compound & space group & theory & strongest infrared line [cm-1] & strongest infrared line's intensity [km/mol] & total infrared intensity [km/mol] & highest polar longitudinal frequency [cm-1] \\
\hline
pyroxene SrMnGe2O6 & - & r2SCAN+U and HSE06 & 765 & 980 & 5799 & 863 \\
MnFeV4O12 & C2, #5 & r2SCAN+U and HSE06 & 666 & 9334 & 19575 & 1013 \\
KScHBP2O9 & P-1 & r²SCAN & 968 & 1665 & 12722 & 3697 \\
ZrV(PO4)2 & C2/m & r2SCAN+U and HSE06 & 886 & 2959 & 11430 & 1250 \\
As2Se3 (arsenic(III) selenide) & P-1, #2 & r2SCAN+rVV10 and r2SCAN & 221 & 177 & 450 & 277 \\
Ca3Al2N4 & P21/c, #14 & r²SCAN & 603 & 1173 & 9372 & 911 \\
K2NiF4-type Rb2MgF4 & - & r²SCAN & 284 & 406 & 1353 & 510 \\
Ca2InIrO6 & P21/c & PBEsol+U & 608 & 1214 & 9445 & 682 \\